Computed values

compound	symmetry	system	theory	result
WTa2Zr	No. 123	-	HSE06	mean density of states in a window of roughly ±0.2 eV centred on EF 1.048 states/eV per atom; mean Fermi velocity ⟨vF⟩ 4.638 10⁵ m/s
Sc2LaN	No. 166	-	MS-PBEl	mean density of states in a window of roughly ±0.2 eV centred on EF 1.106 states/eV per atom; mean Fermi velocity ⟨vF⟩ 2.963 10⁵ m/s
Hf5Hg	P4/mmm	-	TPSS	mean density of states in a window of roughly ±0.2 eV centred on EF 1.143 states/eV per atom
InTiHf	No. 129	fixed HfZrIn cell	rMS-RPBEl	mean density of states in a window of roughly ±0.2 eV centred on EF 0.969 states/eV per atom
ZrCu2Pb2	I4/mmm	on the lattice of ZrCu2Ge2	PBEsol	mean density of states in a window of roughly ±0.2 eV centred on EF 0.349 states/eV per atom
Mg3Ir2Rh	No. 123	-	optB88-vdW	mean density of states in a window of roughly ±0.2 eV centred on EF 0.749 states/eV per atom
PtCu3	Pm-3m	-	AM05+SOC	mean density of states in a window of roughly ±0.2 eV centred on EF 0.484 states/eV per atom; mean Fermi velocity ⟨vF⟩ 5.359 10⁵ m/s
ordered AlAs0.4Sb0.6	No. 166	-	HSE12	mean density of states in a window of roughly ±0.2 eV centred on EF 0.312 states/eV per atom
SnNi2Sb	No. 187	-	HSE06	mean density of states in a window of roughly ±0.2 eV centred on EF 0.362 states/eV per atom; mean Fermi velocity ⟨vF⟩ 8.878 10⁵ m/s
WTiZrSi6	No. 3	-	SCAN	mean density of states in a window of roughly ±0.2 eV centred on EF 0.243 states/eV per atom
GaW2C	No. 160	+1.2% isotropic strain within the (0001) plane	PBEsol	mean density of states in a window of roughly ±0.2 eV centred on EF 0.599 states/eV per atom; mean Fermi velocity ⟨vF⟩ 4.903 10⁵ m/s; E(ε) − E(0) 2.266 meV/atom; avg. in-plane stress (+ = tension) 2.470 GPa
eta-Sn4Au	No. 68	under uniaxial strain of +1.6% in the [100] direction	HSE06	mean density of states in a window of roughly ±0.2 eV centred on EF 0.396 states/eV per atom; σ (uniaxial, tension positive) 1.059 GPa